DFT results

| crystal | case | method | remark | result |
|---|---|---|---|---|
| Ga vacancy near the interface of Al2O3 on GaN(0001) | 1.6 Å deep in GaN from interface 2, the N-polar (000-1) face of GaN in contact with Al2O3, 4-fold N coordinated | DFT-HSE06 | one site in one model; not converged with the cell's size; this method missed its lab check | trap energy E_T − E_v in GaN band-edge reference, vertical transition -2 → -3 3.62 eV; lattice relaxation energy following the vertical -2 → -3 transition 0.99 eV; trap energy E_T − E_v in GaN band-edge reference, vertical transition -3 → -2 1.77 eV; lattice relaxation energy following the vertical -3 → -2 transition 0.85 eV; mass-weighted displacement ΔQ between charge states -2 and -3 1.9 amu^½ Å |
| an O vacancy with added H near the interface of HfO2/SiO2 on Si0.75Ge0.25(001) strained to Si | 0.1 Å into the amorphous SiO2 from interface 1, the upper (001) face of Si0.75Ge0.25 against SiO2 | DFT-HSE06 | one site in one model | net spin moment of the cell at charge +1 0.00 μ_B; H–Si bond length, the shortest bond of the H atom, in charge state +1 1.67 Å; IAO charge of the H atom, charge state +1 -0.18 e |
| bare (110) face of molybdenum | reaction Ru(tmm)(CO)3 → Ru(tmm)(CO)3* (between the inhibitors; Ru(tmm)(CO)3 = tricarbonyl(trimethylenemethane)ruthenium) at a full inhibitor layer of bis(dimethylamino)dimethylsilane (bound by SiMe2(NMe2)2 → SiC6H17N2* + ½ H2; 2.0 per nm²), in-plane cell area 1.54 nm², pressure of the gas 10 Pa | transition-state theory on rev-vdW-DF2//r²SCAN+rVV10 | not checked against measurements; from a constrained structure, not a true saddle; the inhibitors move aside, over an unknown barrier; the top may be a constrained point on the way into the layer; with estimated vibrations | common logarithm of the net per-site reaction rate in s⁻¹ at 150 °C, competition from other reactions ignored 0.4; common logarithm of the net per-site reaction rate in s⁻¹ at 250 °C, competition from other reactions ignored -0.2; common logarithm of the net per-site reaction rate in s⁻¹ at 350 °C, competition from other reactions ignored -0.6 |
| a-Ga-Zn-O (cation ratio Ga:Zn = 1:5) | O atom (neighbours Zn at 1.92 Å (which has 3 O), Zn at 1.95 Å (4 O), Zn at 2.01 Å (4 O), Zn at 2.20 Å (4 O)), pristine structure from quench run 2 | r²SCAN ΔSCF | not checked against measurements; a learned potential made the glass | ΔE_B(O 1s) with respect to the pristine-film O average 0.30 eV |
| perovskite LaLuO3 | (001) film at -3% biaxial strain, space group P21/m, pseudocubic axes a ≤ b, single domain at 0 K and fixed strain | DFT (LDA) | not checked against measurements | isotropic average of the static dielectric tensor 31.4; zero-frequency dielectric constant for E ⊥ film plane 35.2; ε_a(0) 21.0; static permittivity ε_b 37.9; static dielectric tensor component ε_cc 35.2 |
| pseudomorphic Cu on Fe(110) | - | r²SCAN+rVV10 | - | lower principal misfit strain (positive if stretched) (against its own fcc (111)) -7.4 %; higher principal misfit strain (positive if stretched) (against its own fcc (111)) 13.4 %; ε_xx = ε_yy relative to bcc (110) at equal atomic volume (positive = tension) 1.0 % |
| amorphous indium gallium zinc oxide with an atomic ratio of In:Ga:Zn = 2:1:2 | O atom (bonded to 2 In, 1 Ga and 1 Zn; 3.82 Å from the defect) at an O vacancy holding one H (charge -1; as H on metal; the missing O was bonded to 3 In; nearest metals In at 2.1 Å, In at 2.1 Å, In at 2.2 Å, Ga at 3.3 Å and In at 3.3 Å) | DFT-r2SCAN | not checked against measurements; a learned potential made the glass; metals trap two of the electrons, and in HSE06 such forms are almost never as stable as charge +1; without the cell's charged background, about 0.2 eV higher per unit of positive charge; with the core hole its sign may differ | O 1s binding energy shift in the initial-state approximation, relative to the O mean in the pristine film 0.41 eV; defect-induced initial-state shift in the O 1s binding energy of the same atom 0.22 eV |
| bare α-Al2O3(0001) | ordered monolayer of the thiol C12H26S (R-SH → RS* + H*, R = dodecyl, H* on a surface anion) | r²SCAN+rVV10 on rev-vdW-DF2 geometries | not checked against measurements; a small difference, which magnifies errors | differential reaction energy per molecule from 2.56 to 3.41 molecules/nm² (negative = favorable) -2.5 eV; differential reaction energy per molecule from 3.41 to 5.11 molecules/nm² (negative = favorable) -2.4 eV |